Computed values

| formula | symmetry | case | theory | remark | result |
|---|---|---|---|---|---|
| Ti | P6$_{3}$/mmc, #194 | interstitial Ar (Ar$_{\mathrm{i}}$) diffusion | PBEsol on rescaled r²SCAN geometries | not checked against measurements | diffusion barrier in the (001) plane without zero-point correction 0.85 eV; energy barrier to diffusion parallel to the (001) plane with zero-point vibrational energy from r2SCAN 0.83 eV |
| WSi$_{2}$ | I4/mmm, #139 | interstitial N (N$_{\mathrm{i}}$) diffusion | r²SCAN | not checked against measurements | diffusion barrier in the (001) plane without zero-point correction 0.92 eV; zero-point-corrected activation energy for migration in the (001) plane 0.89 eV |
| VSi$_{2}$ | P6$_{2}$22, #180 | interstitial Br (Br$_{\mathrm{i}}$) diffusion, host Si pushed off its site and replaced by Br in the relaxed initial state | r²SCAN | not checked against measurements; the lowest interstitial has a host atom off its site, which may take a high barrier to reach; in the undisturbed crystal it would dissolve less, bind to vacancies much more strongly and perhaps move faster; the small cell strains the saddle, raising its energy; by separate channels that join only at a higher energy | diffusion barrier in the (001) plane without zero-point correction 1.73 eV; zero-point-corrected activation energy for migration in the (001) plane 1.73 eV |
| HfB$_{2}$ | P6/mmm, #191 | interstitial F (F$_{\mathrm{i}}$) diffusion | r²SCAN+rVV10 on rescaled r²SCAN geometries | not checked against measurements | diffusion barrier in the (001) plane without zero-point correction 1.45 eV; energy barrier to diffusion parallel to the (001) plane with zero-point vibrational energy from r2SCAN 1.42 eV |